First-principles data

We ran DFT (r2SCAN) on Pd2TlPb3 in Fmm2 and found that its calculated bandgap is 0.00 eV.
We ran the study of adsorption in HSE06+D4 (starting from r2SCAN+rVV10's structures) on a (100) slab of Re2WI9 in P21/m (slab: large) and found that its CO adsorption energy (HSE06+D4) is -0.51 eV.
We ran DFT (r2SCAN) on Pd4Co2Cr in C2/m and found that its formation enthalpy is -0.01 eV per atom.
When AuPdTh4 in I422 is calculated with DFT (r2SCAN), the magnetic moment per atom is 0.00 μ_B/atom.
When Co2Sm3Ge3 in Cmcm is calculated with DFT (r2SCAN) (remark: 4f moments left out), the maximum atomic magnetic moment μ_max is 1.43 Bohr magnetons, the μ_0M_s is 0.00 T, the magnitude of the spin polarization at the Fermi level is 0.00 % and the FM stabilisation energy against the most favourable competing order is -9 meV per magnetic atom.
When MgCs2Te2 in Pnnm is calculated with r2SCAN+rVV10, the calculated bandgap is 2.27 eV.
When Ga3RbF8 in P4/nmm is calculated with G0W0@r2SCAN, before the exciton, the calculated G0W0 band gap without excitonic effects is 6.77 eV.
We ran HSEsol on MgCa2Li4Si2N6 in C2/m and found that its calculated minimum vertical gap between the valence and conduction bands is 4.57 eV, its D_calc is 2.89 g/cc and its energy above the convex hull of competing phases is -14 meV per atom.